Calculated properties

According to r²SCAN, a Zn atom (bonded to 4 O; to 5 O without the defect; 2.76 Å from the defect) at an O vacancy (charge +2; the missing O was bonded to 1 Ga and 3 Zn; nearest metals Zn at 2.0 Å, Zn at 2.0 Å, Ga at 2.2 Å, Zn at 2.8 Å and Ga at 3.0 Å) in amorphous mixed oxide of indium, gallium and zinc in the atomic proportions 1:3:6 (remark: not checked against measurements; a learned potential made the glass; includes a lasting rearrangement of the glass; without the cell's charged background, about 0.2 eV higher per unit of positive charge; with the core hole its sign may differ) has a Zn 1s binding energy shift in the initial-state approximation, relative to the Zn mean in the pristine film of 0.60 eV and a defect-induced initial-state shift in the Zn 1s binding energy of the same atom of 0.33 eV.
According to r²SCAN, a Zn atom (bonded to 4 O; 3.85 Å from the defect) at an O vacancy holding two H (charge 0; as two H on metals; the missing O was bonded to 2 Ga and 1 Zn; nearest metals Zn at 1.7 Å, Ga at 2.3 Å, Ga at 2.3 Å, Zn at 3.4 Å and Ga at 3.4 Å) in amorphous gallium-zinc oxide (1:2 Ga:Zn) (remark: not checked against measurements; a learned potential made the glass; with the core hole its sign may differ) has a Zn 1s binding energy shift in the initial-state approximation, relative to the Zn mean in the pristine film of -0.21 eV and a defect-induced initial-state shift in the Zn 1s binding energy of the same atom of -0.04 eV.